DFT results

A Ga atom (neighbours O at 1.95, 1.99 and 2.02 Å; H at 1.56 and 1.85 Å; nearest metal Ga at 2.94 Å; 1.56 Å from the defect) at an O vacancy holding two H (charge 0; as two H on metals; the missing O was bonded to 1 Ga and 2 Zn; nearest metals Ga at 1.8 Å, Zn at 2.0 Å, Zn at 2.8 Å, In at 2.9 Å and Ga at 3.7 Å) in a-InGaZnO₄ at a low density of 4.75 g/cm³ was studied in r²SCAN (remark: not checked against measurements; a learned potential made the glass; with the core hole its sign may differ), where its initial-state Ga 1s core-level shift (CLS) from the mean Ga binding energy in the defect-free film equals 0.19 eV and its initial-state Ga 1s core-level binding energy shift relative to the same atom in the defect-free structure equals -0.20 eV.